With DFT-r2SCAN, we obtain for Sr-Ge co-doped wurtzite AlN with 4.17% Sr and 4.17% Ge on the cation sites (stress-free, Al44Sr2Ge2N48 SQS supercell, one configuration) a √(C_33^D/ρ) of 10.41 km/s.
With r2SCAN+rVV10, we obtain for wurtzite-structure AlN with 41.7% of its cation sites occupied by Er (stress-free, Al28Er20N48 SQS supercell, one configuration) a √(C_33^D/ρ) of 6.17 km/s.
With DFT-HSE06, we obtain for Zn-Ti co-doped wurtzite Al0.67Sc0.33N with 2.08% Zn and 2.08% Ti on the cation sites (stress-free, Al30Sc16TiZnN48 SQS supercell, one configuration) a √(C_33^D/ρ) of 8.63 km/s.
Calculations on wurtzite Al0.67Sc0.33N with Ti on 8.33% of the cation sites and C on 8.33% of the anion sites (stress-free, one quasi-random Al28Sc16Ti4C4N44 cell) with DFT-r2SCAN yield a √(C_33^D/ρ) of 8.45 km/s.
With DFT (LDA), we obtain for wurtzite-structure Al0.67Sc0.33N with 16.7% of its cation sites occupied by B ((0001) film, ε_xx = ε_yy = +2%, single SQS cell (Al24Sc16B8N48)) (remark: not checked against measurements) a √(C_33^D/ρ) of 8.02 km/s.
Calculations on wurtzite-structure Al0.67Sc0.33N with 8.33% of its cation sites occupied by Ga ((0001) film, ε_xx = ε_yy = +3%, single SQS cell (Al28Sc16Ga4N48)) with DFT-PBEsol (remark: not checked against measurements) yield a √(C_33^D/ρ) of 7.80 km/s.
Calculations on wurtzite-structure Al0.75Sc0.25N with 4.17% of its cation sites occupied by Lu (stress-free, Al34Sc12Lu2N48 SQS supercell, one configuration) with DFT-r2SCAN yield a √(C_33^D/ρ) of 8.73 km/s.
With DFT-r2SCAN, we obtain for Li-Ga co-doped wurtzite ZnO with 8.33% Li and 8.33% Ga on the cation sites (stress-free, Zn40Li4Ga4O48 SQS supercell, one configuration) (remark: not checked against measurements) a √(C_33^D/ρ) of 6.18 km/s.
With DFT-r2SCAN, we obtain for wurtzite-structure Al0.67Sc0.33N with 8.33% of its cation sites occupied by La ((0001) film, ε_xx = ε_yy = +2%, single SQS cell (Al28Sc16La4N48)) (remark: not checked against measurements) a √(C_33^D/ρ) of 7.93 km/s.
Calculations on Sr-Hf co-doped wurtzite AlN with 4.17% Sr and 4.17% Hf on the cation sites (stress-free, Al44Sr2Hf2N48 SQS supercell, one configuration) with DFT-r2SCAN yield a √(C_33^D/ρ) of 9.70 km/s.
With r2SCAN+rVV10, we obtain for wurtzite-structure GaN with 16.7% of its cation sites occupied by In ((0001) film, ε_xx = ε_yy = -2%, single SQS cell (Ga40In8N48)) (remark: not checked against measurements) a √(C_33^D/ρ) of 7.91 km/s.
Calculations on wurtzite Al0.67Sc0.33N with Ca on 4.17% of the cation sites and O on 4.17% of the anion sites (stress-free, Al30Sc16Ca2N46O2 SQS supercell, one configuration) with DFT-r2SCAN yield a √(C_33^D/ρ) of 8.57 km/s.
With DFT-PBEsol, we obtain for wurtzite Al0.67Sc0.33N with Ga on 8.33% of the cation sites (stress-free, one quasi-random Al28Sc16Ga4N48 cell) a √(C_33^D/ρ) of 8.20 km/s.
With r2SCAN+rVV10, we obtain for wurtzite-structure AlN with 16.7% of its cation sites occupied by Ga (stress-free, Al40Ga8N48 SQS supercell, one configuration) a √(C_33^D/ρ) of 10.47 km/s.
Calculations on wurtzite ZnO with Se on 8.33% of the anion sites (stress-free, Zn48O44Se4 cell) with DFT-PBEsol (remark: not checked against measurements) yield a √(C_33^D/ρ) of 6.19 km/s.
With DFT-PBEsol, we obtain for Mg-Si co-doped wurtzite Al0.67Sc0.33N with 8.33% Mg and 8.33% Si on the cation sites (stress-free, Al24Sc16Si4Mg4N48 SQS supercell, one configuration) a √(C_33^D/ρ) of 8.23 km/s.